{"compound": "amorphous SiO2 film surface with an areal OH density of 4.1/nm²", "system": "bis(ethylcyclopentadienyl)ruthenium adsorbed on a full inhibitor layer of butyltrihydroxysilane (bound by Si(nBu)(OH)3 + H* → SiC4H11O2* + H2O; 2.8 per nm²), supercell area of 1.45 nm²", "method": "r²SCAN+rVV10", "remark": "one patch of a glass that a learned potential made; the slab has a lower form", "closest H···O contact, H of the molecule to O of an inhibitor [Å]": 2.41, "Δz of the precursor's Ru from the undisturbed layer's top heavy atom, positive above it [Å]": 0.2, "Q_Bader(adsorbate) [e]": 0.01}